{"formula": "a-InGaO (In:Ga = 1:2)", "case": "O atom (bonded to 1 In and 2 Ga; 3.98 Å from the defect) at an O vacancy with two H 3.5 and 4.1 Å away (charge 0; as two H on metals; the missing O was bonded to 1 In and 2 Ga; the metals nearest to the vacant site are Ga at 2.0 Å, In at 2.0 Å, Ga at 2.3 Å, In at 3.0 Å and In at 3.5 Å)", "xc": "DFT-r2SCAN", "remark": "such values missed their lab check; a learned potential made the glass", "C_Q (e²qQ/h) of ¹⁷O [MHz]": 3.76, "electric field gradient asymmetry parameter": 0.35}